DFT results

Q: What does PBEsol on r2SCAN geometries give for Ge on Ni's site in amorphous Ni50Zr50 (mean over sites) (remark: not checked against measurements; a learned potential made the glass; only 2 sites gave a value; sites were chosen for an easy hop of the host's atom)?
A: The solute–vacancy binding energy for an adjacent Ni vacancy (positive = attraction) is 0.15 eV and the hopping barrier to a neighbouring vacant Ni site is 0.65 eV.